Simulation summary

At the LAK + Boltzmann transport with a constant mean free path level, RhPb (P6/mmm) (r2SCAN structure) (remark: not checked against measurements) shows a transverse orbital magnetoresistance Δρ/ρ at Bλ = 100 T nm (averaged over three axes) of 0.70 %, a transverse orbital magnetoresistance Δρ/ρ at Bλ = 1000 T nm (averaged over three axes) of 23 %, a longitudinal orbital magnetoresistance Δρ/ρ at Bℓ = 100 T nm, averaged over three axes of 0.33 % and a longitudinal orbital magnetoresistance Δρ/ρ at Bℓ = 1000 T nm, averaged over three axes of 11 %. At the B2GP-PLYP-D3(BJ)//ωB97X-D3(BJ) level, the gas-phase dissociation AlH2(OiPr) → AlH(OiPr) + H (remark: not checked against measurements) shows a dissociation energy at 0 K of 3.51 eV. According to RPBE, Cl occupying Si sites at the coincidence-lattice interface of B20-structured CoSi(001) against Ti-terminated TiN(111) (1 solute per 1.15 nm², 6:15 surface unit cell match, twist angle 0°, TiN strain 1.5% and -2.4%) (remark: the same calculation in r2SCAN missed its lab check; an idealized interface, with no sites tried inside the TiN; the interface was relaxed in a higher electronic state; the conductor would break within itself first) has a solute-induced change in the work of separation per solute atom in the Rice-Wang model, solute on the TiN side after fracture (negative = embrittling) of -3.57 eV. At the harmonic transition-state theory on RPBE//rev-vdW-DF2 level, the dissociation of adsorbed CH2CN into adsorbed CHCN and H on Mo(110) shows a log10 of the forward rate constant in s⁻¹ at 200 °C of 6.3, a log10 of the forward rate constant in s⁻¹ at 300 °C of 7.5, a log10 of the forward rate constant in s⁻¹ at 400 °C of 8.3 and a log10 of the reverse rate constant in s⁻¹ at 300 °C, per site at unit coverages of 4.8. At the optB88-vdW//rev-vdW-DF2 level, the reaction Ru(dmbd)* → Ru(CH3C(CH2)C(CH2)CH2)* + H* on Ru/Si-terminated CsCl-type RuSi(110) (dmbd: 2,3-dimethylbutadiene) (remark: this method puts whole depositions too far uphill) shows a reaction energy relative to isolated adsorbed species, without coadsorbate interactions of 0.50 eV. According to HSE06 ΔSCF on r²SCAN geometries, the (V_Si–F_O) defect complex in α-quartz SiO2 (P3_221) (charge +1, atom: Si with 1 F at 1.58 Å and 3 O at 1.61 to 1.62 Å, 1.6 Å from the defect) (remark: such values missed their lab check; an unsure alignment; the frozen core may make Si's shifts 10 to 20% too large) has an EB(Si 2p) − EB(Si 2p, perfect crystal) of 0.75 eV. According to r²SCAN+rVV10, the band of the symmetric C-H stretch of CH3 bonded to C (3 modes per cell) at the reacting site after the step Hf(NEtMe)4 → Hf(NEtMe)3* + NEtMe* on bare (0001)-oriented β-Si3N4 surface (cell area 1.5 nm²) (remark: such values missed their lab check in r2SCAN+rVV10; the product may have lower forms) has an intensity-weighted mean harmonic frequency of 3014 cm^-1, an anharmonic frequency (Morse estimate) of 2886 cm^-1 and a vibrational wavenumber in the harmonic approximation with hydrogen exchanged for deuterium of 2164 cm^-1. At the r²SCAN+rVV10 on rescaled rev-vdW-DF2 geometries level, a substitutional indium impurity on a host site 2.2 Å below the stepped (211) face of iridium (remark: the same calculation in rev-vdW-DF2 missed its lab check on pure metals) shows a formation energy of substitutional In at the Ir site relative to InH3(g) − 3/2 H2(g) and Ir(s) of -1.91 eV and a segregation energy relative to the equivalent site 4.6 Å below the surface (negative if this site is favored) of -0.46 eV. At the ωB97M(2)//PBE0-D3(BJ) level, the gas-phase reaction [InCl2(OtBu)]2 → 2 InCl2(OtBu) (remark: not checked against measurements) shows a ΔH_diss(298 K) of 263.4 kJ/mol. At the CCSD(T)//ωB97X-D3(BJ) level, the gas-phase dissociative ionization e⁻ + Al(allyl)Me2 → Al(allyl)Me + CH3⁺ + 2 e⁻ (remark: not checked against measurements) shows a thermochemical threshold Eth(0 K) of 13.23 eV. At the rev-vdW-DF2//r²SCAN+rVV10 level, the reaction [C2H3O2]* + MoO2Cl2 → Cl* + [C2H3O2]MoO2Cl* at a full inhibitor layer of acetic acid (bound by AcOH → C2H3O2* + ½ H2; 7.6 per nm²), less one molecule per cell, on bare Ru(0001) (1.57 nm² cell) (remark: not checked against measurements; the top may be a constrained point on the way into the layer) shows an ETS − E(separated reactants) of -0.38 eV. According to DFT (r2SCAN), F on O's site in amorphous In-Ga-Zn oxide (In:Ga:Zn = 5:1:3) (at an O site originally bonded to Ga at 1.88 Å, In at 2.16 Å, In at 2.18 Å, In at 2.23 Å) (remark: a learned potential made the glass; not checked against measurements; one site in one model; in a larger cell the conduction band may take its electrons; includes a lasting rearrangement of the glass) has a (-1/+1) CTL below the CBM of -1.05 eV. At the CCSD(T)//ωB97X-D3(BJ) level, the reaction SbH2Br(g) + e⁻ → SbHBr⁺(g) + H⁻(g) + e⁻ (remark: not checked against measurements) shows a thermochemical threshold Eth(0 K) of 10.24 eV. At the B2GP-PLYP-D3(BJ)//ωB97X-D3(BJ) level, electron-impact dissociative attachment of NbOBr gas forming NbBr and O⁻ (remark: not checked against measurements) shows a thermochemical threshold Eth(0 K) of 6.34 eV. At the r²SCAN+rVV10 level, a (0001) slab in vacuum with 4 cation layers cleaved from bulk wurtzite GaN (space group P6_3mc) (2×2 cell, with 1 × (N³⁻ added on the positive face and N³⁻ taken off on the negative face) per 35 Å² cell) (remark: not checked against measurements) shows an effective coordination number (ECN) in cation layer 1, counting from the positively polarised face of 3.7, an effective coordination number (ECN) in cation layer 2, counting from the positively polarised face of 3.9, an effective coordination number (ECN) in cation layer 3, counting from the positively polarised face of 4.0 and an effective coordination number (ECN) in cation layer 4, counting from the positively polarised face of 3.1. According to PBEsol (partly with r²SCAN force constants) + T-matrix and Boltzmann transport, Sb on In's site in zinc-blende InP (F-43m) (neutral) (remark: the same calculation in r2SCAN missed its lab check; from a small supercell, whose images affect the defect strongly; the force constants are rough) has a lattice contribution to the thermal conductivity at room temperature with 1 × 10¹⁷ defects per cm³ of 50.0 W/mK, a phonon thermal conductivity at room temperature and a defect density of 1 × 10¹⁸ cm⁻³ of 43.8 W/mK, a phonon contribution to the thermal conductivity at room temperature with 1 × 10¹⁹ defects per cm³ of 29.8 W/mK, a κL at room temperature with 1 × 10²⁰ defects/cm³ of 15.3 W/mK and a phonon heat conductivity for 1 × 10²¹ defects per cubic centimeter at room temperature of 5.67 W/mK. At the HSE06 on r²SCAN+rVV10 geometries level, monoclinic (P21/c) Hf0.5Zr0.5O2 with Ba on 3.12% of the cation sites and compensating vacancies on 1.56% of the O sites (clamped to the polar phase's (001) plane at -1% biaxial strain, in its own lowest orientation, one quasi-random Zr16Hf15BaO63 cell) (remark: not checked against measurements) shows a calculated Eg (counting any defect levels) of 5.4 eV. At the ωB97X-D3(BJ) level, the transition state of the gas-phase reaction HN(CH3)2 + SiH(NH2)3 → H2 + Si(NH2)3(N(CH3)2) (singlet path; second reactant: a molecular model of a hydride on nitride; surface modeled: silicon nitride) shows an imaginary frequency magnitude of 1285 cm^-1, a bond length d_H–Si of the additional bond between the two reacting species of 1.98 angstrom, an order of the additional hydrogen-silicon bond between the two reacting species from Mayer analysis of 0.17 and a Hirshfeld fragment charge (first reactant) of 0.13 e. At the HSE06-D3//r²SCAN+rVV10 level, Pt(MeCp)Me3 adsorbed on bare Si(100), with buckled dimers (p(2×2)) (molecular adsorption, coverage 0.85 nm⁻²) (remark: the same calculation in r2SCAN+rVV10 missed its lab check; partly dissociated, with a bond stretched by over 18%; at best metastable, as a reacted form is lower in r2SCAN+rVV10) shows an electronic adsorption energy ΔE_ads, exothermic negative of -1.97 eV. At the B2GP-PLYP-D3(BJ)//ωB97X-D3(BJ) level, electron-impact ion-pair formation from gas-phase In(CF3)2 yielding In(CF3)⁺ and CF3⁻ (remark: not checked against measurements) shows a thermochemical threshold Eth(0 K) of 7.10 eV. At the r²SCAN-D4//ωB97X-D3(BJ) level, dissociative electron attachment to gas-phase MoH2F3 yielding MoHF3⁻ + H (remark: not checked against measurements) shows a thermochemical threshold Eth(0 K) of 0.49 eV. At the r²SCAN on PBEsol geometries level, randomly placed Si vacancies in NiSi (Pnma) (3.1 per 100 lattice sites, or 6% of the Si sites) (remark: a cell changed shape, which a film might not allow) shows an approximate relative contribution of nickel to the PDOS at EF of 83 % and an approximate relative contribution of silicon to the PDOS at EF of 17 %. At the binary-encounter-Bethe (BEB) theory on Hartree-Fock orbitals with an ωB97M-V threshold level, gaseous GaCl2(OiPr) (name: dichloro(isopropoxo)gallium) (remark: not checked against measurements) shows a total electron impact ionisation cross-section at 12 eV of 0.143 Å², a total electron impact ionisation cross-section at 15 eV of 1.39 Å², a total electron impact ionisation cross-section at 20 eV of 5.27 Å², a total electron impact ionisation cross-section at 30 eV of 11.0 Å², a total electron impact ionisation cross-section at 50 eV of 16.0 Å² and a total electron impact ionisation cross-section at 70 eV of 17.3 Å². According to HSE06 ΔSCF on r²SCAN geometries, the nearest metal to an H on metal at an O vacancy holding two H (charge 0) in melt-quenched amorphous InGaZnO4 (quench rate 270 K/ps) (remark: not checked against measurements; a learned potential made the glass; some sites include a lasting rearrangement of the glass) has a mean shift in Ga 2p core-electron binding energy (ΔCEBE) across 8 sites where the atom is gallium, measured from that element's average in the defect-free film of 0.10 eV, a min. ΔBE(Ga 2p) (8 Ga sites, vs. mean Ga BE of the defect-free film) of -0.13 eV, a Ga 2p chemical shift with respect to the average Ga 2p binding energy in the defect-free film, highest of 8 sites where that atom is gallium of 0.39 eV, a site-to-site variation (1σ) in the Ga 2p core-level shift across the 8 sites where the atom in question is Ga of 0.16 eV, a mean shift in Zn 2p core-electron binding energy (ΔCEBE) across 5 sites where the atom is zinc, measured from that element's average in the defect-free film of 0.13 eV and a min. ΔBE(Zn 2p) (5 Zn sites, vs. mean Zn BE of the defect-free film) of 0.04 eV. According to ωB97X-D3(BJ), the transition state of the gas-phase ligand exchange Si(CH3)3(N(CH3)2) + Si2H6 → SiH(CH3)3 + CH3N(CH3)SiH2SiH3 (singlet reaction channel) has a Si···N separation in the nascent bond of 1.84 angstrom and a BO_Mayer(Si–N) of the forming bond of 0.81. At the ωB97X-D3(BJ) level, gaseous Zr(SH)3 (name: tris(sulfanyl)zirconium) shows a shortest center-to-ligand Zr-S distance of 2.401 angstrom, a max. central atom-ligand distance d(Zr-S) of 2.421 angstrom, a smallest S–Zr–S bond angle of 119 ° and a largest angle subtended at Zr by two S atoms of 121 °. At the DFT-LDA level, wurtzite AlN with Mg on 8.33% of the cation sites and Ti on 8.33% of the cation sites (stress-free, one quasi-random Al40Mg4Ti4N48 cell) (remark: not checked against measurements) shows an a lattice parameter of 3.131 angstrom and a unit-cell edge c of 4.941 angstrom. According to r²SCAN-D4//ωB97X-D3(BJ), gaseous FeO(OH)2⁺ (quartet, cation of: dihydroxooxoiron) (remark: a ground state's spin is unsure) has a sextet energy relative to the quartet (without ZPE) of 0.48 eV. At the PBE0-D3(BJ)//ωB97X-D3(BJ) level, the gas-phase dissociative electron attachment e⁻ + MoCp(OH)2 → Mo(OH)2⁻ + Cp (remark: not checked against measurements; a ground state's spin is unsure) shows a thermochemical threshold Eth(0 K) of 2.78 eV. According to a collision-limit estimate on CCSD(T)//PBE0-D3(BJ), the gas-phase reaction CoCl2(thf) → CoCl2 + THF (thf: tetrahydrofuran) (remark: not checked against measurements) has a log10 of the upper-bound first-order rate constant (s⁻¹) in the high-pressure limit at 200 °C of 6.0, a log10 of the upper-bound first-order rate constant (s⁻¹) in the high-pressure limit at 300 °C of 7.9 and a log10 of the upper-bound first-order rate constant (s⁻¹) in the high-pressure limit at 400 °C of 9.3. At the DFT (r2SCAN) level, the (Zn_Al–C_Al) defect complex in sapphire (Al2O3) (net charge 0 e) (remark: such values missed their lab check, which had only other elements) shows an initial-state Al 2p core-level shift ΔEB with respect to the perfect crystal for the atom at 3.4 Å from the defect centre of -0.19 eV, an initial-state Al 2p core-level shift ΔEB with respect to the perfect crystal for the atom at 3.9 Å from the defect centre of -0.75 eV, an initial-state Al 2p core-level shift ΔEB with respect to the perfect crystal for the atom at 4.2 Å from the defect centre of -0.16 eV and an initial-state Al 2p core-level shift ΔEB with respect to the perfect crystal for the atom at 5.0 Å from the defect centre of -0.47 eV. At the r²SCAN with HSE06 band edges + a polaron self-interaction correction level, Ca_Y in cubic Y2O3 (Ia-3) (substitutional site 8a, coordination number 6 with O ligands, mean bond length at the site 2.28 Å) (remark: such peaks were too low in GaN; this method missed its lab check on levels) shows a luminescence peak if a centre of charge 0 captures an electron radiatively of 3.60 eV.